Computed values

With HSE06 ΔSCF on r²SCAN+rVV10 geometries, we obtain for a Br atom (bonded to Al of the surface; accepting an H bond from O) of reacted HBr (split into Br (on Al) and H (on O)) on hydroxylated α-Al2O3(1-102), with 4.1 terminal OH and 4.1 bridging OH per nm² (coverage 0.82 per nm²) (remark: not checked against measurements; other products may be lower) a Br 3d5/2 core-electron binding energy shift (ΔCEBE) relative to Br bound to H in an isolated HBr molecule of -3.66 eV. Calculations on a Br atom (bonded to Ti of the surface) of adsorbed atomic Br on bare TiN(100) surface (coverage 0.86 per nm²) with RPBE ΔSCF on r²SCAN+rVV10 geometries (remark: not checked against measurements) yield a Br 3d5/2 binding energy shift relative to Br bonded to H in gas-phase HBr (work function of the adsorbate-free surface added) of -6.20 eV. Calculations on a Br atom (bonded to 3 Pd of the surface) of reacted HBr (split into Br (on Pd) and H (on Pd)) on bare Pd(111) (coverage 0.95 per nm²) with RPBE ΔSCF on r²SCAN+rVV10 geometries (remark: not checked against measurements; other products may be lower) yield a Br 3d5/2 binding energy shift relative to Br bonded to H in gas-phase HBr (work function of the adsorbate-free surface added) of -3.59 eV. Calculations on a Br atom (bonded to 4 Cu of the surface) of reacted HBr (split into Br (on Cu) and H (on Cu)) on clean Cu(100) surface (coverage 0.99 per nm²) with RPBE ΔSCF on r²SCAN+rVV10 geometries (remark: not checked against measurements; other products may be lower) yield a Br 3d5/2 binding energy shift relative to Br bonded to H in gas-phase HBr (work function of the adsorbate-free surface added) of -3.74 eV. Calculations on a Br atom (bonded to Si of the surface; one of 2 alike) of reacted Br2 (split into 2 × Br (on Si)) on Si(111):H with a single H on every topmost Si atom (coverage 0.87 per nm²) with HSE06 ΔSCF on r²SCAN+rVV10 geometries (remark: not checked against measurements; other products may be lower) yield a Br 3d5/2 core-level shift (CLS) from Br bonded to Br in the free Br<sub>2</sub> molecule of -3.51 eV.